Calculated properties

hydrogen jump along the 142° Si(II)–O–Si(II) linkage (no. 14) in Si(001)/SiO2 interface model A at a strain of +1.0% | PET-MAD (a learned potential) | ΔEf referenced to the same atom in the Si crystal -0.4 eV
Si⁰–Si³⁺–O pathway for silicon migration in model A of the Si(001)–SiO2 interface (case 1: r_Si–Si = 2.39 Å, θ_Si–O–Si = 118°) | HSE06 (CP2K, on relaxed structures, arrangements: 3) | ΔEf referenced to the same atom in the Si crystal 3.67 eV
As hopping along O-Si⁴⁺-S(for O) at a Si(110)/SiO2 interface, model B (around 20: Si-O-Si 138° and 142°) at -5.0% strain | HSE06 hybrid DFT (remark: the structure didn't stay intact) | ΔEf referenced to the same atom in the Si crystal 3.13 eV
H hopping along As(for O)-Si⁴⁺-CH2(for O) in amorphous SiO2, model E (around 31: Si-O-Si 120° and 120°) | r2SCAN (VASP, relaxed, arrangements: 3) | ΔEf referenced to the same atom in the Si crystal -2.40 eV
boron diffusion via the Si⁰–Si²⁺–O pathway at the -1.2% strained SiO2/Si(001) interface (model B, entry 29, d(Si–Si) = 2.36 Å, ∠Si–O–Si = 143°) | HSE06 (VASP, on relaxed structures, arrangements: 3) | ΔEf referenced to the same atom in the Si crystal 2.06 eV
gallium diffusion via Si⁰–Si²⁺–O in Si(001)/SiO2 interface model A (entry 57, d(Si–Si) = 2.32 Å, ∠Si–O–Si = 148°) | HSE06 (VASP, on relaxed structures, hybrid on mesh: True) | ΔEf referenced to the same atom in the Si crystal 2.99 eV
Te diffusing via O-Si⁴⁺-O in a-SiO2 (model C, site 1, Si-O-Si bond angles of 109° and 131°) | HSE06 hybrid DFT | ΔEf referenced to the same atom in the Si crystal 0.42 eV | energy difference for the hop (final minus initial) 0.230 eV | hopping barrier 1.90 eV
S migration along the Si⁰–Si²⁺–Ge path (Ge substituting for O) at the Si(001)/SiO2 interface (model B, entry 45, Si–Si bond length 2.33 Å, Si–O–Si bond angle 149°) | PET-MAD (a learned potential) | ΔEf referenced to the same atom in the Si crystal -0.88 eV
B jump around site 27 at Si(111)/SiO2 (model D, path Se→Si⁴⁺→O, Se on one O site, Si-O-Si = 148°, 131°) | r2SCAN (VASP, relaxed, arrangements: 3, force limit: 0.015) | ΔEf referenced to the same atom in the Si crystal 2.81 eV
Ca diffusing via the O-Si⁴⁺-O path in amorphous SiO2 at a strain of +2.0% (model A, site 110, Si-O-Si bond angles of 150° and 144°) | PET-MAD (a learned potential) | ΔEf referenced to the same atom in the Si crystal -3.84 eV | hopping barrier 3.03 eV
P hopping along Ge(for Si³⁺)-O-Si³⁺ at a Si(111)/SiO2 interface, model A (across 36: Si-O-Si 152°) | HSE06 (VASP, on a learned potential's structure, cutoff ev: 650, fock grid: Normal, spin orbit: False) | ΔEf referenced to the same atom in the Si crystal 2.36 eV
P atom moving along an interfacial Si(III)-O-Si(III) unit in Si(110)/SiO2 (structure C, across site 19, Si-O-Si = 138°) | HSE06 hybrid DFT | ΔEf referenced to the same atom in the Si crystal 3.08 eV | energy difference for the hop (final minus initial) 0.09 eV | hopping barrier 1.31 eV
Cs hopping along O-Al(for Si⁴⁺)-O in amorphous SiO2, model A (around 79: Si-O-Si 137° and 138°) | r2SCAN (VASP, relaxed, repeats: 2x1x1) | ΔEf referenced to the same atom in the Si crystal -11.56 eV
Si⁰–Si²⁺–O hop of one germanium atom at a rough Si(001)–SiO2 boundary (no. 30, with Si–Si = 2.35 Å and Si–O–Si = 144°) | HSE06 hybrid DFT | ΔEf referenced to the same atom in the Si crystal 2.81 eV
selenium diffusion via Si⁰–Si²⁺–O in Si(001)/SiO2 interface model A (entry 30, d(Si–Si) = 2.39 Å, ∠Si–O–Si = 141°) | HSE06 hybrid DFT | ΔEf referenced to the same atom in the Si crystal -0.31 eV | energy difference for the hop (final minus initial) 0.950 eV | hopping barrier 2.04 eV
nitrogen migrating across the O–Si(IV)–O unit around site 79 in SiO2 glass (model A, 137° and 138° Si–O–Si bridges) | HSE06 hybrid DFT | ΔEf referenced to the same atom in the Si crystal 2.91 eV | energy difference for the hop (final minus initial) -0.09 eV | hopping barrier 2.37 eV